Simulation summary

Formula	Space group	Theory	Result
Na2AmS3	C2/m, #12	r²SCAN	density of states at the Fermi level with spin-orbit coupling 0.30 per eV per atom
MgHf2Zr2	Cmcm, #63	r²SCAN	average Bader charge of Mg 1.33 e; average Bader charge of Hf -0.40 e; average Bader charge of Zr -0.26 e